Simulation summary

According to HSE06 hybrid DFT, the Sc2PdCu2(100) surface (space group I4/mmm) (film 9.9 angstroms in thickness) has a work function φ of 3.7 eV.
At the DFT-LDA level, the VPd(001) surface (space group P4/nmm) (film 11.9 angstroms in thickness) (remark: doubtful: it includes the strain energy of another functional's geometry) shows a surface energy γ of 2.2 J/m2.